DFT results

WC gives rhombohedral CSi₃ (112̄0) (space group R3m) (6.7 Å slab) a density of states within about 0.2 eV of the Fermi level of 0.334 states/eV per atom.

vdW-DF-cx gives tetragonal HfTa₂C₃ (0 0 1) (space group I4/mmm) (6.7 Å slab) (remark: doubtful: the k-mesh, or the interpolation on it, may be too coarse) a density of states within about 0.2 eV of the Fermi level of 0.245 states/eV per atom.